Calculated properties

Compound	Space group	Case	Theory	Largest In–ligand distance in the first coordination shell [angstrom]	Mean ε_trans [%]
InTaSe4	P2/c	-1% uniaxial deformation along [100]	r²SCAN	2.841	0.289